Simulation summary

Crystal  System  Method  Remark  Spin-resolved specific resistance (spin up) [fΩ m²]  Spin-down RA product [fΩ m²]
cobalt at the Σ5 [001](310) symmetrical tilt grain boundary in fcc iridium  substitutional at Ir site, 4.28 solute atoms/nm²  r2SCAN + Landauer transport  this method missed its lab check on pure metals' clean boundaries; the solute hardly binds there; the solute's site lies off the boundary plane; the functionals differ widely on the added resistance; what a magnetic solute adds depends strongly on the functional; may not be converged  1.69  1.70
manganese at a Σ7 (321)[-111] symmetrical tilt grain boundary in body-centered cubic molybdenum  substitutional at Mo site, 1.08 solute atoms/nm²  r2SCAN + Landauer transport  this method missed its lab check on pure metals' clean boundaries; the functionals differ widely on the added resistance; what a magnetic solute adds depends strongly on the functional; the functionals differ on the solute's moment; may not be converged  1.68  1.66